First-principles data

LAK gives Ba₃CaBe₂N₄ (Amm2, no. 38) (remark: doubtful: the cell and its end members may not have kept one structure) an energy relative to the composition-weighted average of Ba₂BeN₂ and Ca₂BeN₂ in their I4/mmm forms of 76.77 meV per atom.